First-principles data

amorphous-phase Ga2O3, Ga atom (bonded to 4 O; 2.81 Å from the defect) at an O vacancy holding one H (charge +1; as H on metal; the missing O was bonded to 3 Ga; nearest metals Ga at 1.9 Å, Ga at 2.0 Å, Ga at 2.4 Å, Ga at 2.8 Å and Ga at 3.6 Å) by LAK on r2SCAN geometries (remark: such values missed their lab check; a learned potential made the glass) -> quadrupole coupling C_Q of ⁷¹Ga 6.3 MHz